Simulation summary

With DFT-r2SCAN, we obtain for interstitial O near the interface of nitrided SiO2 on Si(110) (0.4 Å into the amorphous SiO2 from interface 2, bonded to 2 Si at charge 0) (remark: one site in one model; shallow levels aren't counted; the defect moves or rebonds away from this site) a stable charge state throughout the Si band gap of 0.00 e.

Calculations on an O vacancy near the interface of HfO2/SiO2 on Si(001) (model 2) (2.8 Å into the amorphous SiO2 from interface 3, the second interface of SiO2 with HfO2, at a site bonded to 2 Si) with DFT-r2SCAN (remark: one site in one model; shallow levels aren't counted) yield a stable charge state throughout the Si band gap of 0.00 e.